DFT results

Calculations on an O atom (neighbours Ga at 1.81 Å (which has 4 O), In at 2.14 Å (6 O), In at 2.21 Å (5 O); 3.12 Å from the defect) at an O vacancy (charge 0; the missing O was bonded to 1 In, 1 Ga and 2 Zn; nearest metals Ga at 1.7 Å, Zn at 2.0 Å, In at 2.4 Å, Zn at 2.5 Å and Ga at 3.2 Å) in In-Ga-Zn oxide (amorphous, 3:2:1 metal atomic ratio) with r²SCAN ΔSCF (remark: not checked against measurements; a learned potential made the glass) yield an O 1s core-level binding energy shift relative to the O average in the defect-free film of -0.20 eV.
With PBEsol ΔSCF on r²SCAN+rVV10 geometries, we obtain for an O atom (bonded to C and Si; one of 3 alike) of intact adsorbed Si(OEt)4 on amorphous Al2O3 with 7.2 OH per nm² (coverage 0.45 per nm²) (remark: not checked against measurements; one small patch, and a learned potential made the glass; the surface is metastable, as it has a lower form) an O 1s CLS (ref. O bonded to C and Si in Si(OEt)4 gas) of 0.40 eV.
Calculations on an O atom (bonded to C and Ti; one of 2 alike) of intact adsorbed Ti(OMe)4 on bare Cu(111) (coverage 1.14 per nm²) with PBEsol ΔSCF on r²SCAN+rVV10 geometries (remark: not checked against measurements; the hole is probably overscreened in this small cell; a charge-transfer final state, so the main line may lie higher) yield a core-level O 1s binding-energy shift (relative to O bonded to C and Ti in gaseous Ti(OMe)4, after adding the adsorbate-free surface's work function) of -0.34 eV.
With LAK ΔSCF on r²SCAN geometries, we obtain for an O atom (bonded to 2 Hf at 2.05 to 2.30 Å and 2 Zr at 2.10 to 2.46 Å; 2.5 Å from the defect's centre; 4.1 Å into the orthorhombic Hf0.5Zr0.5O2 from the electrode's outer plane that the polarization points away from) at an O vacancy (4.0 Å into the orthorhombic Hf0.5Zr0.5O2 from the electrode's outer plane that the polarization points away from) in a stack of orthorhombic Hf0.5Zr0.5O2 slab between the (111) surfaces of two TiN electrodes, with a further 5.6 O atoms per square nanometre (remark: atoms' shifts narrowly missed their lab check; one small model of the interface; the oxide has a head-to-head domain wall) an O 1s core-level shift (CLS) referenced to the same atom in the defect-free cell of -0.06 eV.